{"formula": "ZrNbW4", "sg": "F-43m", "case": "Fe replacing W, site fraction 1/16", "xc": "PBEsol", "substitution energy [eV]": 0.23}
{"formula": "AuAl7", "sg": "Fm-3m", "case": "In substituting for Al (next to 12 Al), 1 in 56", "xc": "AM05", "remark": "doubtful: it includes the strain energy of another functional's geometry", "substitution energy [eV]": 0.87}
{"formula": "CsRbAg2Br6", "sg": "I-4m2", "xc": "r²SCAN", "volume [Å³/atom]": 32.0}
{"formula": "In4N2PAs", "sg": "P1", "xc": "LDA", "density of states within about 0.4 eV of the Fermi level [states/eV per atom]": 0.142}
{"formula": "VRuFePt", "sg": "Pmmm", "case": "Pd substituting for Pt, 1 in 8", "xc": "r²SCAN+rVV10", "remark": "doubtful: it includes the strain energy of another functional's geometry", "substitution energy [eV]": 0.69}
{"formula": "CrRh2Sn", "sg": "P4/mmm", "case": "Ni replacing Cr, site fraction 1/8", "xc": "r²SCAN", "remark": "doubtful", "lattice constant a [Å]": 4.141, "lattice constant c [Å]": 3.548, "mean distance from the doped site to its 12 nearest neighbours [Å]": 2.775, "change in volume per atom [%]": -0.808}
{"formula": "CdHg4Se2S3", "sg": "C2", "xc": "r²SCAN+D3(BJ)", "remark": "doubtful: it includes the strain energy of another functional's geometry", "energy of mixing from CdHg4Se5 and CdHg4S5 in the I-4 structure [meV/atom]": 4.095}
{"formula": "AuCu2Zn", "sg": "I4/mmm", "xc": "HSE06", "density of states within about 0.2 eV of the Fermi level [states/eV per atom]": 0.227, "mean Fermi velocity [10⁵ m/s]": 14.71}